Task: estimate the DFT (r2SCAN) result for an O atom (bonded to 1 In and 2 Ga at 1.87 to 2.07 Å) in a-InGaZnO4 at a low density of 5.24 g/cm³ (defect-free, quenched sample 6) (remark: such values missed their lab check; a learned potential made the glass).
Answer: nuclear quadrupole coupling constant C_Q of ¹⁷O 4.88 MHz and quadrupole asymmetry parameter η 0.32